First-principles data

HISS gives an O monovacancy neighboring a H interstitial in monoclinic hafnium oxide (P21/c) (on O bonded to 3 Hf at 2.08 Å on average, magnetization 0 μB per cell at charge +1 and 1 μB per cell at charge 0) (remark: one charge is never the lowest (negative U); the host also self-traps holes; such values missed their lab check) a vertical optical emission energy, defect to valence band, charge 0 before capture of 5.00 eV.